Simulation summary

1. substitutional nitrogen impurity (N_O) in an amorphous oxide of Ga and Zn in the atomic ratio 1:5, at an O site originally bonded to Ga at 1.80 Å, Ga at 1.82 Å, Zn at 1.96 Å, Fermi level at the conduction band minimum, against ½N2 and ½O2: HSE06 (remark: a learned potential made the glass; not checked against measurements, and a related check on crystals missed; one site in one model; includes a lasting rearrangement of the glass) E^f (q = +1) 6.29 eV